First-principles data

crystal & system & functional & remark & electron Schottky barrier height with polarization pointing away from the interface [eV] & electron barrier height for polarization directed toward the interface [eV] & hole Schottky barrier height with polarization pointing away from the interface [eV] & hole Schottky barrier height with polarization pointing toward the interface [eV] \\
\hline
shorted FeCAP made of (111)-oriented Pca21 Hf₀.₅Zr₀.₅O₂ and Ru(0001) electrodes & 6 cation planes thick, ordered alloy, hcp Ru strained to fit the film, abrupt single-domain model, polarization counted from cubic fluorite, with 1/2 O added for each outermost cation at its top interface, polarized toward the top interface & PBEsol on r²SCAN+rVV10 geometries & the same calculation in HSE06 missed its lab check & 1.62 & 2.11 & 2.41 & 1.92 \\
shorted FeCAP made of (001)-oriented Pca21 Hf₀.₅Zr₀.₅O₂ and Mo(110) electrodes & 8 cation planes thick, ordered alloy, bcc Mo strained to fit the film, abrupt single-domain model, polarization counted from cubic fluorite, with 1 O removed for each outermost cation at its top interface, polarized away from the top interface & HSE06 band edges on the r²SCAN+rVV10 line-up & this method missed its lab check & 1.81 & 1.97 & 3.96 & 3.80 \\
shorted FeCAP made of (001)-oriented Pca21 Hf₀.₅Zr₀.₅O₂ and W(110) electrodes & 8 cation planes thick, ordered alloy, bcc W strained to fit the film, abrupt single-domain model, polarization counted from cubic fluorite & PBEsol on r²SCAN+rVV10 geometries & the same calculation in HSE06 missed its lab check & 1.38 & 1.61 & 2.67 & 2.44 \\
MFM capacitor at V = 0 (film: Pca21 Hf₀.₅Zr₀.₅O₂ (001), both electrodes: TiN (111) with Ti termination) & 8 cation planes thick, ordered alloy, rock-salt TiN strained to fit the film, abrupt single-domain model, polarization counted from cubic fluorite & TASK on r²SCAN+rVV10 geometries & the same calculation in HSE06 missed its lab check; the film became distorted at an interface & 1.07 & 0.63 & 4.24 & 4.68 \\